Computed values

Calculations on GaMgPt2 (No. 123) with HSE06 yield an elastic constant C13 of 132.9 GPa, an elastic constant C33 of 220.4 GPa, an elastic constant C44 of 73.03 GPa, a Poisson's ratio (Hill average) of 0.318, a longitudinal speed of sound in a polycrystal of 4.278 km/s and a transverse speed of sound in a polycrystal of 2.211 km/s.
Calculations on Pt2Au (No. 164) with r²SCAN yield an elastic constant C13 of 177.9 GPa, an elastic constant C33 of 300.4 GPa, an elastic constant C44 of 25.28 GPa, a Poisson's ratio (Hill average) of 0.408, a longitudinal speed of sound in a polycrystal of 3.768 km/s and a transverse speed of sound in a polycrystal of 1.484 km/s.
Calculations on SnPt2Ir (No. 123) with PBEsol yield an elastic constant C13 of 188.7 GPa, an elastic constant C33 of 365.7 GPa, an elastic constant C44 of 112.2 GPa, a Poisson's ratio (Hill average) of 0.322, a longitudinal speed of sound in a polycrystal of 4.565 km/s and a transverse speed of sound in a polycrystal of 2.338 km/s.
Calculations on BaZrN2 (I-42d) with PBEsol yield an elastic constant C13 of 72.63 GPa, an elastic constant C33 of 75.13 GPa, an elastic constant C44 of 37.89 GPa, a Poisson's ratio (Hill average) of 0.353, a longitudinal speed of sound in a polycrystal of 4.675 km/s and a transverse speed of sound in a polycrystal of 2.227 km/s.
With HSE06, we obtain for manganese disilicide (No. 123) an elastic constant C13 of 91.72 GPa, an elastic constant C33 of 449.8 GPa, an elastic constant C44 of 138.7 GPa, a largest spin moment on one atom of 1.053 μB, a Poisson's ratio (Hill average) of 0.296 and a longitudinal speed of sound in a polycrystal of 7.983 km/s.
With PBEsol, we obtain for ZrMgP2 (No. 166) an elastic constant C13 of 67.58 GPa, an elastic constant C33 of 140.9 GPa, an elastic constant C44 of 50.96 GPa, a Poisson's ratio (Hill average) of 0.277, a longitudinal speed of sound in a polycrystal of 6.391 km/s and a transverse speed of sound in a polycrystal of 3.551 km/s.
Calculations on ZnSr3N2O (No. 123) with LDA yield an elastic constant C13 of 44.52 GPa, an elastic constant C33 of 215.4 GPa, an elastic constant C44 of 31.73 GPa, a Poisson's ratio (Hill average) of 0.266, a longitudinal speed of sound in a polycrystal of 5.509 km/s and a transverse speed of sound in a polycrystal of 3.113 km/s.
Calculations on magnesium germanium nitride (No. 166) with PBEsol yield an elastic constant C13 of 53.99 GPa, an elastic constant C33 of 432.4 GPa, an elastic constant C44 of 130.7 GPa, a Poisson's ratio (Hill average) of 0.193, a longitudinal speed of sound in a polycrystal of 8.556 km/s and a transverse speed of sound in a polycrystal of 5.275 km/s.
Calculations on CdMgO2 (No. 122) with PBEsol yield an elastic constant C13 of 103.4 GPa, an elastic constant C33 of 126.2 GPa, an elastic constant C44 of 51.24 GPa, a Poisson's ratio (Hill average) of 0.377, a longitudinal speed of sound in a polycrystal of 5.518 km/s and a transverse speed of sound in a polycrystal of 2.452 km/s.
Calculations on ZnCu2Br4 (No. 111) with HISS yield an elastic constant C13 of 20.78 GPa, an elastic constant C33 of 33.81 GPa, an elastic constant C44 of 17.92 GPa, a Poisson's ratio (Hill average) of 0.297, a longitudinal speed of sound in a polycrystal of 2.871 km/s and a transverse speed of sound in a polycrystal of 1.542 km/s.
With PBEsol, we obtain for Zn2BeMgO4 (No. 121) an elastic constant C13 of 135.1 GPa, an elastic constant C33 of 181.8 GPa, an elastic constant C44 of 91.10 GPa, a Poisson's ratio (Hill average) of 0.334, a longitudinal speed of sound in a polycrystal of 7.099 km/s and a transverse speed of sound in a polycrystal of 3.543 km/s.
With PBEsol, we obtain for IrLiSe2 (No. 164) an elastic constant C13 of 36.99 GPa, an elastic constant C33 of 67.43 GPa, an elastic constant C44 of 33.37 GPa, a Poisson's ratio (Hill average) of 0.248, a longitudinal speed of sound in a polycrystal of 3.801 km/s and a transverse speed of sound in a polycrystal of 2.200 km/s.